Within rev-vdW-DF2, BF3 adsorbate on a clean NiAl(110) substrate (undissociated, 1.08 molecules/nm²) is found to have a d_min(B_ads-Ni_surf) of 2.08 Å.
B2H6 on the bare (010) surface of orthorhombic NiSi (Pnma, b the shortest lattice parameter) (undissociated, 0.89 molecules/nm²) was studied in r2SCAN+rVV10 (remark: the thin slab distorts; the surface is metastable, as it has a lower form; at best metastable, as a reacted form is lower in r2SCAN+rVV10; a bond of the surface opens), where its d_min(B_ads-Ni_surf) equals 2.14 Å, its d_min(H_ads-Ni_surf) equals 1.58 Å and its maximum change in B–H bond length upon adsorption equals 0.115 Å.